| formula | symmetry | theory | result |
|---|---|---|---|
| Ag2Cr2SnS6 | C2/c | MACE-MPA-0 (machine-learned potential) | energy per atom referenced to the C2/m-ordered phase with 67% unlike pairs -1.279 meV atom⁻¹ |
| AlAu4U | F-43m | MACE-MPA-0 (machine-learned potential) | ΔH_f -0.01 eV/atom |
| InK2Sb2Tl | Cm | mBEEF | ΔH_f -0.40 eV/atom |
| IrLiO6Sn2 | R3 | HISS | volume 11.0 Å³/atom |